Task: estimate the r2SCAN+rVV10 with HSE06 band edges result for strontium replacing potassium (SrK) in orthorhombic KNaTe (Pnma, No. 62) (growth conditions most conducive to defect formation) (remark: further charges may be stable).
Answer: defect formation energy with EF halfway between the VBM and CBM -0.48 eV

Q: What does r2SCAN with HSE06 band edges give for C on N's site in AlN (P42/mnm)?
A: The number of unpaired spins in charge state +1 is 2, the number of unpaired spins in charge state 0 is 1 and the number of unpaired spins in charge state -1 is 0.00.

Q: What does r2SCAN with HSE06 band edges give for lithium replacing zinc (LiZn) in rhombohedral ZnAlAsS (R3m, No. 160) (remark: further charges may be stable)?
A: The emission bandwidth at 300 K for electron capture by a center of charge 0 is 0.45 eV.

Q: What does HSE06 give for the hydrogen–vacancy complex (Hᵢ–Va_Si) in zircon-type hafnium orthosilicate (remark: the host may rearrange around v_Si–H_i(0))?
A: The ε(0/-3) − Ev is 2.68 eV and the Ec − ε(0/-3) is 4.56 eV.

Task: estimate the r2SCAN with HSE06 band edges result for aluminum replacing silicon (AlSi) in monoclinic K₆Si₂O₇ (P2₁/c, No. 14) (remark: further charges may be stable).
Answer: ε(0/-1) − Ev 2.30 eV and Ec − ε(0/-1) 2.95 eV

Q: What does r2SCAN with HSE06 band edges give for cobalt replacing cadmium (CoCd) in rhombohedral cadmium cyanamide (CdCN₂) (R3̄m, No. 166)?
A: The ε(+1/0) − Ev is 0.89 eV, the Ec − ε(+1/0) is 2.74 eV, the ε(0/-1) − Ev is 2.88 eV and the Ec − ε(0/-1) is 0.75 eV.

Q: What does r2SCAN give for the (104) surface of Sc4RuPt3 (P4/mmm) (ending in Sc4RuPt3 over Sc4RuPt3)?
A: The surface energy γ is 1.51 J m-2.

Task: estimate the r2SCAN+rVV10 result for hexagonal niobium diselenide (NbSe₂) (P6₃/mmc, No. 194) (layer: kind 2 of 2).
Answer: E_exf 25.1 meV Å⁻², exfoliation energy 88 meV per atom, IE (monolayer) 5.91 eV and electron affinity of the monolayer 5.53 eV